Cu2SnBr6, neutral Cu(Sn) center in a sheet, 36-atom cell by LDA -> computed widest DOS gap near the Fermi level E_F 0.383 eV, computed HOMO-LUMO energy gap ΔE_HL 0.000 eV
Ta2V2Cr7WMo4 [I-42m] by GGA-PBEsol -> near-Fermi-level density of states (DOS, window half-width ≈ 0.4 eV) 0.621 states/eV per atom, mixing energy relative to TaVW4Mo2 and TaVCr4Mo2 in the P-4m2 structure 11.94 meV atom⁻¹
alpha-La2W2O9, Rh(W) center (6-fold site), 1 in 4 by r²SCAN -> substitution energy E_sub 8.33 eV
CmAs [Fm-3m], (001) surface, 5.8 Å film by GGA-PBEsol -> workfunction 3.55 eV
rhombohedral Ba2LaRuO6 [#148], Pt(Ru) center, 1 in 4 by HSE (remark: not the ground state) -> computed widest DOS gap near the Fermi level E_F 1.449 eV, computed HOMO-LUMO energy gap ΔE_HL 0.890 eV, total spin moment m_s of the cell 8 Bohr magnetons, max. atomic spin moment m_s 2.188 Bohr magnetons
tetragonal HfRhNi2 [#123], neutral Va(Rh) center, 32-atom cell, from the pure elements by GGA-PBEsol -> E_f 2.27 eV
tetragonal LaY3Ag4O4 [#107] by SevenNet-l3i5 (machine-learned potential) -> average volume per atom 20.1 Å^3/atom
hexagonal Pt2Zn3Ge2 [#194] by HSEsol -> near-Fermi-level density of states (DOS, window half-width ≈ 0.4 eV) 0.232 states/eV per atom
tetragonal LaPt4Au8 [#139] by LDA (VWN)+SOC -> near-Fermi-level density of states (DOS, window half-width ≈ 0.4 eV) 0.454 states/eV per atom
tetragonal CrNi5Zn4 [#123], (110) face, 5.5 Å film by r²SCAN -> spin polarization near E_F 29.65 %, max. atomic spin moment m_s 3.585 Bohr magnetons
Sn3SiGe [Imm2] by AM05 (remark: doubtful: it includes the strain energy of another functional's geometry) -> heat of formation 0.09 eV atom⁻¹
RbLuO2 [P63/mmc], (11-20) surface, 8.5 Å film by r2SCAN+D3(BJ) -> electron affinity 0.84 eV